Within binary-encounter-Bethe (BEB) theory on G0W0 levels//ωB97X-D3(BJ), gaseous PH2Br (name: bromophosphine) (remark: not checked against measurements) is found to have an electron-impact ionization rate coefficient (Maxwellian electrons, kT = 2 eV) of 3e-16 m³/s, an electron-impact ionization rate coefficient (Maxwellian electrons, kT = 3 eV) of 2.4e-15 m³/s, an electron-impact ionization rate coefficient (Maxwellian electrons, kT = 5 eV) of 1.5e-14 m³/s and an electron-impact ionization rate coefficient (Maxwellian electrons, kT = 10 eV) of 7.2e-14 m³/s.
Within BEEF-vdW on rev-vdW-DF2 geometries, an ordered monolayer of the alkyne C12H5F17 (R-C≡CH → RCC* + ½ H2, R = 1H,1H,2H,2H-perfluorodecyl) on (111) face of bare aluminum (molecules packed at 2.42 per nm², 1 to a cell) (remark: this kind of calculation missed its lab check; such changes were mostly too negative; a thicker slab binds a little more weakly) is found to have a change in work function on coating of 0.15 eV.